| Compound | Symmetry | System | Method | Formation energy from the elements [eV/atom] | observed |
|---|---|---|---|---|---|
| cesium superoxide (CsO2) | Immm, #71 | - | r²SCAN+U | -1.05 | CsO2 (I4/mmm): formation enthalpy = -70.5 kcal/mol (298 K) |
| iron cobalt silicide (Fe5Co8Si3) | Pm-3m, #221 | - | r²SCAN | -0.35 | - |
| Cs3SeS2 | P-62m, #189 | - | r²SCAN | -1.12 | - |
| silver tantalum chloride (AgTaCl7) | P-1, #2 | - | r²SCAN+rVV10 | -1.28 | - |
| yttrium cadmium oxide (Y2CdO4) | Fd-3m, #227 | - | PBE | -2.79 | - |
| NbSiO4 | I41/amd, #141 | - | r²SCAN+rVV10 | -2.86 | - |
| thallium tetrafluoroaluminate (TlAlF4) | C2/c, #15 | - | LDA | -3.19 | - |
| rubidium copper aluminum fluoride (Rb2Cu3AlF12) | C2, #5 | - | r²SCAN | -2.58 | - |
| potassium scandium indium selenide (KSc2InSe4) | P63/mmc, #194 | - | r²SCAN+rVV10 | -1.63 | - |
| LiCaAg2P2 | P-3m1 | - | r²SCAN | -0.56 | - |
| Na2MoCl4 | P4/mmm | - | r²SCAN+U+rVV10 | -1.56 | - |
| barium iridium hydride (Ba2IrH5) | Cc, #9 | - | r²SCAN | -0.67 | - |
| lutetium tantalate (LuTaO4) | P21, #4 | - | r²SCANh | -3.49 | - |
| BiMn2O5 | Pbam | - | r²SCAN+U | -1.81 | - |
| calcium yttrium chromium oxide (CaYCrO4) | Cmc21, #36 | - | r²SCAN+U | -3.19 | - |
| cesium nickel fluoride (CsNi2F8) | P2/m, #10 | - | r²SCAN+U | -1.97 | - |
| Li4GeO3(O2) | Pmn21, #31 | - | r²SCAN | -1.80 | - |
| iron zirconium fluoride (FeZrF6) | R-3, #148 | - | r²SCAN | -3.39 | - |
| zirconium monoboride (ZrB) | R-3m, #166 | - | PBE | -0.73 | - |
| BiP6F3 | P-1, #2 | - | r²SCAN+rVV10 | -1.01 | - |
| Fe-Ga-Al compound Fe2GaAl3 | P4mm, #99 | spin-unpolarized | r²SCAN | -0.17 | - |
| potassium nickel iron oxide (K2NiFeO4) | I-4, #82 | - | r²SCAN+rVV10 | -1.57 | - |
| sodium barium niobium nitride (Na3Ba2NbN4) | C2/c, #15 | - | r²SCANh | -0.73 | - |
| Be3Ti7N9 | P3m1 | - | r²SCAN | -1.70 | - |